The (110) surface of TiRuRhZn (F-43m) (10.6 Å film) was studied in mTASK, where its work function φ equals 3.96 eV.

Zn2Pd3Nb(110) (P4/mmm) (8.0 Å thick layer) was studied in r2SCAN+rVV10, where its work function φ equals 4.53 eV.

V3C(110) (Cmcm) (8.4 Å thick layer) was studied in r²SCAN, where its work function φ equals 3.80 eV.

Within r²SCAN, In3Ti3Sc(0001) (P63/m) (4.7 Å thick layer) is found to have a work function φ of 4.19 eV.

Within TASK, P substituting for O in a sheet of HPbOI (25% P) (remark: doubtful) is found to have a work function φ of 4.63 eV.

Within r²SCAN, Pt3Co2(110) (I4/mmm) (5.7 Å thick layer) is found to have a work function φ of 5.21 eV.

Ga2AuBa(001) (Cmcm) (3.6 Å thick layer) was studied in WC, where its work function φ equals 3.18 eV.

The (100) surface of MnPdP (P4/nmm) (5.4 Å film) was studied in r²SCAN, where its work function φ equals 4.36 eV.

The (100) surface of Pt5Zn2Al (Pbam) (8.1 Å film) was studied in GGA-PBEsol, where its work function φ equals 4.94 eV.

Ir3V2Mg(110) (P4/mmm) (9.9 Å thick layer) was studied in GGA-PBEsol, where its work function φ equals 4.71 eV.

Co2TaB4(001) (Immm) (12.4 Å thick layer) was studied in r²SCAN, where its work function φ equals 5.01 eV.

Within BEEF-vdW, Au2Ca3Sr4(010) (C2/m) (6.2 Å thick layer) is found to have a work function φ of 2.86 eV.

Within GGA-PBEsol, Pt2RuSc3(10-10) (P-3m1) (3.9 Å thick layer) is found to have a work function φ of 3.66 eV.

InZnRhSr(11-20) (R3m) (6.6 Å thick layer) was studied in HSEsol, where its work function φ equals 3.45 eV.

Within HLE17, the (100) surface of LaPdGe2Si (I4mm) (4.4 Å film) is found to have a work function φ of 4.84 eV.

PdCo5(110) (P4/mmm) (3.6 Å thick layer) was studied in r2SCAN+SOC, where its work function φ equals 4.62 eV.